Task: estimate the PET-OMAD-S (machine-learned potential) result for Cu6CaSi2 (P4/mmm).
Answer: bulk modulus B 112 GPa